r2SCAN+rVV10 run on monoclinic BiRuTe in #14 finished: incompressibility = 109 GPa
GW (G₀W₀@r2SCAN) run on rhombohedral Y3BiO6 in #148, start: r²SCAN finished: calculated bandgap energy = 4.40 eV
DFT-r2SCAN run on orthorhombic Sc3CP in #63 finished: ρ = 3.55 g/cm³, energy above the convex hull of competing phases = -9 meV atom⁻¹, crystal binding energy relative to isolated atoms = 5.67 eV per atom, N(E_F) = 0.52 per eV per atom
DFT-r2SCAN run on Mn7Os3 in P21 finished: calculated bandgap energy = 0.00 eV
DFT-r2SCAN run on tetragonal Sr7In3O2 in #139 finished: mean surface energy of the equilibrium morphology = 0.50 J/m2, flatness of the equilibrium crystal shape = 1.45, elongation ratio of the Wulff shape = 1, formation energy E_f of 5 nm NPs = -1.101 eV per atom
r2SCAN+rVV10 run on 1T-VS2 finished: ρ = 3.62 g/cm³, energy above the convex hull of competing phases = 27 meV atom⁻¹, crystal binding energy relative to isolated atoms = 4.72 eV per atom, N(E_F) = 0.15 per eV per atom
DFT-HSE06 run on pyroxene CaZnGe2O6 finished: minimum vertical separation between the two lowest conduction bands near the CBM (HSE06, up to 5 eV) = 2.39 eV
r2SCAN+rVV10 run on orthorhombic TiSnS3 in #62, (100) surface finished: surface formation energy = 0.38 J/m2
r2SCAN+rVV10 run on BiSb3 in R-3m, neutral Bi vacancy finished: change in net magnetic moment per vacancy = 0.00 μ_B
DFT-r2SCAN run on rhombohedral HgInAsSe in #160, neutral vacant selenium site (Va_Se) finished: change in net magnetic moment per vacancy = 0.00 μ_B
DFT-r2SCAN run on rhombohedral Sc3AlO6 in #148, (11-23) surface finished: surface formation energy = 1.54 J/m2
DFT-r2SCAN run on triclinic SrV4O10 in #2 finished: mean atomic volume = 12.8 Å3/atom